First-principles data

Au4 Ga1 Ge3 La2 (space group C222, #21) was studied in HSE06, where its near-Fermi-level density of states (DOS, window half-width ≈ 0.4 eV) equals 0.292 states/eV per atom.